{"formula": "bare (100) face of TiN", "case": "(cyclopentadienyl)indium adsorbed on a full inhibitor layer of butanethiol (bound by BuSH → C4H9S* + ½ H2; 5.6 per nm²), less one molecule per cell,, 1.78 nm² supercell, gas pressure 10 Pa", "xc": "transition-state theory on rev-vdW-DF2//r2SCAN+rVV10", "remark": "not checked against measurements; its electronic state is in doubt; the reference layer relaxed to a lower form; with estimated vibrations", "log10(θ) at adsorption-desorption equilibrium for the intact molecule, 250 °C, reactions ignored": -9.6}
{"formula": "non-crystalline Al2O3 with 7.2 surface OH groups per square nanometer", "case": "reaction O-[C8H11O2Si]* + MoO2Cl2 → O-MoO2Cl* + [C8H11O2Si]Cl at a full inhibitor layer of trimethoxy(phenyl)silane (bound by SiPh(OMe)3 + H* → SiC8H11O2* + CH4O; 1.8 per nm²), less one molecule per cell,, 1.11 nm² supercell, gas pressure 10 Pa", "xc": "transition-state theory on r2SCAN+rVV10", "remark": "not checked against measurements; from a constrained structure, not a true saddle; one patch of a glass that a learned potential made; the slab has a lower form; the true top may be higher; with estimated vibrations", "log10 of the first-order pre-exponential factor for reaction of the adsorbed species in s⁻¹ at 400 °C": 13.2}
{"formula": "bare cubic-phase TaN(100) with a distortion", "case": "pyridine adsorbed, 1.54 nm² supercell, gas pressure 10 Pa", "xc": "transition-state theory on rev-vdW-DF2//r2SCAN+rVV10", "remark": "not checked against measurements; a structure isn't fully relaxed; its electronic state is in doubt; the ideal slab's distortion is peculiar to this cell", "log10(θ) at adsorption-desorption equilibrium for the intact molecule, 250 °C, reactions ignored": 0.0}
{"formula": "bare Cu(111) slab", "case": "reaction Ru(EtCp)(dmpd) → C14H19Ru* + H* (by C-H scission; Ru(EtCp)(dmpd) = (2,4-dimethylpentadienyl)(ethylcyclopentadienyl)ruthenium) at a full inhibitor layer of butanethiol (bound by BuSH → C4H9S* + ½ H2; 6.1 per nm²), less one molecule per cell,, in-plane cell area 1.48 nm²", "xc": "optB88-vdW//r2SCAN+rVV10", "remark": "not checked against measurements; a product has no bond to the surface, and might desorb", "ΔE, separated reactants → adsorbed products [eV]": 0.52}